DFT results

Q: What does r2SCAN with HSE06 band edges give for F(S) in orthorhombic CuAlSeS (space group I212121, No. 24)?
A: The E(+/-) - E_VBM is 1.94 eV and the E_CBM - E(+/-) is 0.69 eV.